DFT results

Sn3N4 (I-43d) / GGA-PBEsol / crystal density 6.684 g/cm3 / average nearest-neighbor distance ⟨dNN⟩ 2.058 Å / unit cell dimension a 7.426 Å / minimum distance from Sn to any other atom 2.058 Å [experimental value: Sn3N4 (γ, spinel, Fd-3m): density 7.42 g/cm³]